Task: estimate the DFT (r2SCAN) result for Ni6GaSi [P4/mmm, tetragonal].
Answer: 11 component of the elastic stiffness tensor in Voigt notation 322 GPa, 12 component of the elastic stiffness tensor in Voigt notation 170 GPa, 13 component of the elastic stiffness tensor in Voigt notation 168 GPa, 33 component of the elastic stiffness tensor in Voigt notation 323 GPa, 44 component of the elastic stiffness tensor in Voigt notation 137 GPa and 66 component of the elastic stiffness tensor in Voigt notation 138 GPa

Task: estimate the r²SCAN+rVV10 result for antimony(III) selenide [P21/c, monoclinic].
Answer: 46 component of the elastic stiffness tensor in Voigt notation 1.0 GPa

Task: estimate the DFT (r2SCAN) result for Rh2NbIn [I4/mmm].
Answer: 11 component of the elastic stiffness tensor in Voigt notation 257 GPa, 12 component of the elastic stiffness tensor in Voigt notation 191 GPa, 13 component of the elastic stiffness tensor in Voigt notation 172 GPa, 33 component of the elastic stiffness tensor in Voigt notation 319 GPa, 44 component of the elastic stiffness tensor in Voigt notation 81.5 GPa and 66 component of the elastic stiffness tensor in Voigt notation 140 GPa

Q: What does DFT (r2SCAN) give for Na2Cu2Si4O11·2H2O [P-1, triclinic]?
A: The 11 component of the elastic stiffness tensor in Voigt notation is 171 GPa, the 12 component of the elastic stiffness tensor in Voigt notation is 38.2 GPa, the 13 component of the elastic stiffness tensor in Voigt notation is 50.8 GPa, the 22 component of the elastic stiffness tensor in Voigt notation is 156 GPa, the 23 component of the elastic stiffness tensor in Voigt notation is 37.5 GPa and the 33 component of the elastic stiffness tensor in Voigt notation is 99.3 GPa.

Task: estimate the DFT (r2SCAN) result for ZrNb4 [C2/m, monoclinic].
Answer: 46 component of the elastic stiffness tensor in Voigt notation -19.5 GPa

Task: estimate the DFT (r2SCAN) result for Ba2MgAu3Zn4 [P-4m2, tetragonal].
Answer: 11 component of the elastic stiffness tensor in Voigt notation 73.2 GPa, 12 component of the elastic stiffness tensor in Voigt notation 42.0 GPa, 13 component of the elastic stiffness tensor in Voigt notation 49.6 GPa, 33 component of the elastic stiffness tensor in Voigt notation 74.6 GPa, 44 component of the elastic stiffness tensor in Voigt notation 23.4 GPa and 66 component of the elastic stiffness tensor in Voigt notation 11.5 GPa

Q: What does DFT (r2SCAN) give for La2PdAg [P21/m, monoclinic]?
A: The 11 component of the elastic stiffness tensor in Voigt notation is 72.5 GPa, the 12 component of the elastic stiffness tensor in Voigt notation is 57.0 GPa, the 13 component of the elastic stiffness tensor in Voigt notation is 51.7 GPa, the 22 component of the elastic stiffness tensor in Voigt notation is 79.2 GPa, the 23 component of the elastic stiffness tensor in Voigt notation is 49.0 GPa and the 33 component of the elastic stiffness tensor in Voigt notation is 65.6 GPa.

Q: What does DFT (r2SCAN) give for Y2CoSi [Amm2, orthorhombic]?
A: The 44 component of the elastic stiffness tensor in Voigt notation is 42.2 GPa, the 55 component of the elastic stiffness tensor in Voigt notation is 48.1 GPa and the 66 component of the elastic stiffness tensor in Voigt notation is 62.7 GPa.

Q: What does DFT (r2SCAN) give for Ca2Ga2Sn [Cmmm]?
A: The 11 component of the elastic stiffness tensor in Voigt notation is 103 GPa, the 12 component of the elastic stiffness tensor in Voigt notation is 35.1 GPa, the 13 component of the elastic stiffness tensor in Voigt notation is 36.4 GPa, the 22 component of the elastic stiffness tensor in Voigt notation is 73.0 GPa, the 23 component of the elastic stiffness tensor in Voigt notation is 25.9 GPa and the 33 component of the elastic stiffness tensor in Voigt notation is 51.3 GPa.

Task: estimate the DFT (r2SCAN) result for Sr2Ag3In [Cm, monoclinic].
Answer: 44 component of the elastic stiffness tensor in Voigt notation 15.4 GPa, 55 component of the elastic stiffness tensor in Voigt notation 14.6 GPa, 66 component of the elastic stiffness tensor in Voigt notation 16.9 GPa, 15 component of the elastic stiffness tensor in Voigt notation 4.1 GPa, 25 component of the elastic stiffness tensor in Voigt notation 8.6 GPa and 35 component of the elastic stiffness tensor in Voigt notation -0.5 GPa

Task: estimate the DFT (r2SCAN) result for zinc(II) selenide [P63mc, hexagonal].
Answer: 11 component of the elastic stiffness tensor in Voigt notation 108 GPa, 12 component of the elastic stiffness tensor in Voigt notation 49.3 GPa, 13 component of the elastic stiffness tensor in Voigt notation 37.5 GPa, 33 component of the elastic stiffness tensor in Voigt notation 122 GPa and 44 component of the elastic stiffness tensor in Voigt notation 25.9 GPa

Q: What does DFT (r2SCAN) give for BaTiV2O8 [C2/m, monoclinic]?
A: The 46 component of the elastic stiffness tensor in Voigt notation is -6.9 GPa.

Q: What does DFT (r2SCAN) give for Ca3Zn2In [Cmmm, orthorhombic]?
A: The 11 component of the elastic stiffness tensor in Voigt notation is 76.3 GPa, the 12 component of the elastic stiffness tensor in Voigt notation is 4.8 GPa, the 13 component of the elastic stiffness tensor in Voigt notation is 29.7 GPa, the 22 component of the elastic stiffness tensor in Voigt notation is 78.2 GPa, the 23 component of the elastic stiffness tensor in Voigt notation is 27.2 GPa and the 33 component of the elastic stiffness tensor in Voigt notation is 54.8 GPa.

Q: What does r²SCAN+rVV10 give for CH4N6 [P21/c, monoclinic]?
A: The 46 component of the elastic stiffness tensor in Voigt notation is 3.1 GPa.

Q: What does DFT (r2SCAN) give for Nb7Au [P4/mmm]?
A: The 11 component of the elastic stiffness tensor in Voigt notation is 249 GPa, the 12 component of the elastic stiffness tensor in Voigt notation is 147 GPa, the 13 component of the elastic stiffness tensor in Voigt notation is 142 GPa, the 33 component of the elastic stiffness tensor in Voigt notation is 277 GPa, the 44 component of the elastic stiffness tensor in Voigt notation is 48.0 GPa and the 66 component of the elastic stiffness tensor in Voigt notation is 32.8 GPa.

Q: What does DFT (r2SCAN) give for CuMo3S4 [P-1]?
A: The 45 component of the elastic stiffness tensor in Voigt notation is 4.3 GPa, the 46 component of the elastic stiffness tensor in Voigt notation is 4.7 GPa and the 56 component of the elastic stiffness tensor in Voigt notation is 5.1 GPa.

Task: estimate the r²SCAN+rVV10 result for TaSe3 [Pmmn] (remark: elastically unstable).
Answer: 11 component of the elastic stiffness tensor in Voigt notation 172 GPa, 12 component of the elastic stiffness tensor in Voigt notation 42.8 GPa, 13 component of the elastic stiffness tensor in Voigt notation 10.1 GPa, 22 component of the elastic stiffness tensor in Voigt notation 149 GPa, 23 component of the elastic stiffness tensor in Voigt notation 16.0 GPa and 33 component of the elastic stiffness tensor in Voigt notation 38.3 GPa

Q: What does DFT (r2SCAN) give for Sr8Rh2Pd [P-1]?
A: The 24 component of the elastic stiffness tensor in Voigt notation is -3.9 GPa, the 25 component of the elastic stiffness tensor in Voigt notation is -0.6 GPa, the 26 component of the elastic stiffness tensor in Voigt notation is 1.8 GPa, the 34 component of the elastic stiffness tensor in Voigt notation is -3.2 GPa, the 35 component of the elastic stiffness tensor in Voigt notation is -3.2 GPa and the 36 component of the elastic stiffness tensor in Voigt notation is -0.4 GPa.

Task: estimate the DFT (r2SCAN) result for La2RhGa2 [C2/m, monoclinic].
Answer: 44 component of the elastic stiffness tensor in Voigt notation 27.3 GPa, 55 component of the elastic stiffness tensor in Voigt notation 35.0 GPa, 66 component of the elastic stiffness tensor in Voigt notation 13.6 GPa, 15 component of the elastic stiffness tensor in Voigt notation -2.3 GPa, 25 component of the elastic stiffness tensor in Voigt notation -3.7 GPa and 35 component of the elastic stiffness tensor in Voigt notation -10.5 GPa

Q: What does DFT (r2SCAN) give for Y2Ni2Cu3 [C2/m, monoclinic]?
A: The 44 component of the elastic stiffness tensor in Voigt notation is 54.8 GPa, the 55 component of the elastic stiffness tensor in Voigt notation is 23.9 GPa, the 66 component of the elastic stiffness tensor in Voigt notation is 35.8 GPa, the 15 component of the elastic stiffness tensor in Voigt notation is -10.3 GPa, the 25 component of the elastic stiffness tensor in Voigt notation is -3.3 GPa and the 35 component of the elastic stiffness tensor in Voigt notation is -0.1 GPa.

Q: What does r²SCAN+rVV10 give for TaS3 [P21/m]?
A: The 44 component of the elastic stiffness tensor in Voigt notation is 43.4 GPa, the 55 component of the elastic stiffness tensor in Voigt notation is 42.5 GPa, the 66 component of the elastic stiffness tensor in Voigt notation is 30.4 GPa, the 15 component of the elastic stiffness tensor in Voigt notation is 18.7 GPa, the 25 component of the elastic stiffness tensor in Voigt notation is 13.0 GPa and the 35 component of the elastic stiffness tensor in Voigt notation is 46.7 GPa.

Q: What does DFT (r2SCAN) give for Sc12Ni6Al [Im-3, cubic]?
A: The 11 component of the elastic stiffness tensor in Voigt notation is 132 GPa, the 12 component of the elastic stiffness tensor in Voigt notation is 56.3 GPa and the 44 component of the elastic stiffness tensor in Voigt notation is 34.4 GPa.

Task: estimate the r²SCAN+rVV10 result for C26H32F2S2 [P-1, triclinic].
Answer: 11 component of the elastic stiffness tensor in Voigt notation 15.3 GPa, 12 component of the elastic stiffness tensor in Voigt notation 5.1 GPa, 13 component of the elastic stiffness tensor in Voigt notation 12.9 GPa, 22 component of the elastic stiffness tensor in Voigt notation 19.8 GPa, 23 component of the elastic stiffness tensor in Voigt notation 10.1 GPa and 33 component of the elastic stiffness tensor in Voigt notation 20.9 GPa

Q: What does DFT (r2SCAN) give for Mn4AsP3 [Pmm2, orthorhombic]?
A: The 55 component of the elastic stiffness tensor in Voigt notation is 44.2 GPa and the 66 component of the elastic stiffness tensor in Voigt notation is 80.0 GPa.